compound, symmetry, theory, "absorption cross section per particle volume (C_abs/V) for a small sphere immersed in water, 400 to 700 nm [μm²/μm³]", "absorption cross section per particle volume (C_abs/V) for a small sphere immersed in water, 700 to 1350 nm [μm²/μm³]"
SrPtSi3, I4mm, DFT (r2SCAN), 16, 5.3